Simulation summary

We ran DFT (r2SCAN) on interstitial B at the coincidence interface of tetragonal MoSi2(110) with Ti(0001) (most stable site, one solute atom per 0.71 nm², matched at 4:9 surface cells, rotated by 0.1°, Ti strained by 2.8% and 2.5%) (remark: an idealized interface, with no sites tried inside the Ti; a lower, rearranged form isn't counted) and found that its closest B-Si separation at the solute atom is 1.92 Å, its closest B-Ti separation at the solute atom is 2.13 Å, its closest B-Mo separation at the solute atom is 2.46 Å and its Voronoi atomic volume of segregated B is 10.2 Å^3.